Computed values

At the HSE06 level, AlGaNi2Sn [Cm, no. 8] shows an electronic DOS in a window of about ±0.4 eV centered on the Fermi energy of 0.184 states/eV per atom.